Calculated properties

formula, symmetry, theory, atomic volume [Å^3/atom]
trigonal Ni3PdPt4Bi8, P-3m1, DFT-PBEsol, 21.2
CrMo2C2, C2/m, MACE-MPA-0 (machine-learned potential), 10.8
Ir3Ni, Fmmm, PET-OMat-S (machine-learned potential), 13.7
monoclinic TaPt2S3Se3, Cm, rVV10, 21.2
monoclinic MgCu3S2Te2, C2, DFT-PBEsol, 21.2
orthorhombic Ru2PtCuAl2, Cmmm, DFT-r2SCAN, 13.3
tetragonal CsK3Ag4F12, P422, DFT-PBEsol, 16.3
orthorhombic Zr2FeZn, Cmmm, DFT-r2SCAN, 17.6
tetragonal Cs2IrCl4Br2, I4/mmm, MACE-MPA-0 (machine-learned potential), 34.9
hexagonal Ca2Cu3Zn, P6_3/mmc, r2SCAN+rVV10, 17.4
Ca2OPo, P4/nmm, PET-MAD-S 1.6 (machine-learned potential), 23.7
orthorhombic CaCuO2, Cmmm, DFT-PBEsol, 11.8